Gd$_3$Ni$_{13}$B$_2$ (space group P6/mmm, No. 191)
functional: r²SCAN
volume dependence of the magnetic moment, ∂ln m/∂ln V: 0.33
incompressibility K: 166 GPa

Ti$_5$PdPt$_4$ (space group P4/mmm, No. 123)
functional: r²SCAN
volume dependence of the magnetic moment, ∂ln m/∂ln V: 0.79
incompressibility K: 199 GPa

Fe$_2$Co (space group Cmmm, No. 65)
functional: r²SCAN
volume dependence of the magnetic moment, ∂ln m/∂ln V: 0.41
incompressibility K: 198 GPa

Sc$_3$Mn$_3$Al$_7$Si$_5$ (space group P6$_3$/mmc, No. 194)
functional: r²SCAN
volume dependence of the magnetic moment, ∂ln m/∂ln V: 9.71
incompressibility K: 125 GPa

Nb$_3$Ni$_3$C (space group Fd$\bar{3}$m, No. 227)
functional: r²SCAN
volume dependence of the magnetic moment, ∂ln m/∂ln V: 5.89
incompressibility K: 219 GPa

La4Ir2F (space group Fd-3m)
functional: r²SCAN
volume dependence of the magnetic moment, ∂ln m/∂ln V: -8.33
incompressibility K: 51.7 GPa

Zr$_4$FeCo (space group I422, No. 97)
functional: r²SCAN
volume dependence of the magnetic moment, ∂ln m/∂ln V: 3.78
incompressibility K: 110 GPa

Ba$_3$MnSb$_2$O$_6$ (space group P$\bar{3}$m1, No. 164)
functional: r2SCAN+U
volume dependence of the magnetic moment, ∂ln m/∂ln V: 0.37
incompressibility K: 76.8 GPa

BaLaO (space group P4/nmm)
functional: r2SCAN+rVV10
volume dependence of the magnetic moment, ∂ln m/∂ln V: -0.29
incompressibility K: 21.7 GPa

Ni$_3$SnS$_4$ (space group C2, No. 5)
functional: r²SCAN
volume dependence of the magnetic moment, ∂ln m/∂ln V: 3.63
incompressibility K: 67.3 GPa

Ti$_6$VSb (space group Amm2, No. 38)
functional: r²SCAN
volume dependence of the magnetic moment, ∂ln m/∂ln V: 1.64
incompressibility K: 109 GPa

La$_2$FeRu$_3$ (space group R$\bar{3}$m, No. 166)
functional: r²SCAN
volume dependence of the magnetic moment, ∂ln m/∂ln V: 2.58
incompressibility K: 125 GPa